First-principles data

In4PAsSb2 (Aem2) by PBE (remark: doubtful: it includes the strain energy of another functional's geometry) → energy relative to the I-4 order 0.850 meV/atom
cadmium gallium selenide (P1) by PBEsol → energy relative to the I-4 order 28.79 meV/atom
SrCaZrTiO6 (P4/n) by MACE-MPA-0 (machine-learned potential) → energy relative to the I-4 order 3.126 meV/atom
cadmium indium telluride (Fmm2) by PET-MAD-S 1.6 (machine-learned potential) → energy relative to the I-4 order 3.350 meV/atom
CdSc2S4 (Ama2) by r2SCAN (remark: doubtful: it includes the strain energy of another functional's geometry) → energy relative to the I-4 order -48.84 meV/atom
In2GaAlN4 (Ama2) by B3LYP (remark: doubtful: it includes the strain energy of another functional's geometry) → energy relative to the I-4 order 27.96 meV/atom
CdZnSiTe4 (Ama2) by PBE (remark: doubtful: it includes the strain energy of another functional's geometry) → energy relative to the I-4 order 7.655 meV/atom
CaPbHfTiO6 (P-421m) by SCAN (remark: doubtful: it includes the strain energy of another functional's geometry) → energy relative to the I-4 order 1.227 meV/atom
Ag2GaAlS4 (Aem2) by r2SCAN (remark: doubtful: it includes the strain energy of another functional's geometry) → energy relative to the I-4 order 67.33 meV/atom
Ag2InAlSe4 (Aem2) by PBEsol → energy relative to the I-4 order 33.28 meV/atom
Ag2AlGaSe4 (Ama2) by r2SCAN (remark: doubtful: it includes the strain energy of another functional's geometry) → energy relative to the I-4 order 86.18 meV/atom
LMP (P-42c) by PBE+U (remark: doubtful: it includes the strain energy of another functional's geometry) → energy relative to the I-4 order 4.873 meV/atom